1. monoclinic TlRbS (space group C2/m), (110)-oriented surface, slab thickness = 4.2 Å: HISS calculated direct gap E_g,dir 2.655 eV
2. orthorhombic RhAsS (space group Pca21): HISS calculated direct gap E_g,dir 2.759 eV
3. Mg2AuGaSe4 (space group I-42m), (100) surface, 11.9 Å film: HSE06 hybrid DFT calculated direct gap E_g,dir 2.330 eV
4. orthorhombic KCNSe (space group Pbcm), (010)-oriented surface, slab thickness = 6.7 Å: HSE06@PBE calculated direct gap E_g,dir 4.742 eV
5. tetragonal Zn2OS (space group I-42d), (110)-oriented surface, slab thickness = 7.0 Å: rMS-RPBEl calculated direct gap E_g,dir 1.996 eV
6. orthorhombic calcium dioxide (CaO2) (space group Immm), (001)-oriented surface, slab thickness = 6.8 Å: HSEsol calculated direct gap E_g,dir 3.997 eV
7. monoclinic SnAg2BaS2Se2 (space group C2), (100)-oriented surface, slab thickness = 8.2 Å: HSE06 hybrid DFT calculated direct gap E_g,dir 2.152 eV
8. cubic SnRa2 (space group Fm-3m), (111)-oriented surface, slab thickness = 4.9 Å: r2SCAN meta-GGA calculated direct gap E_g,dir 0.807 eV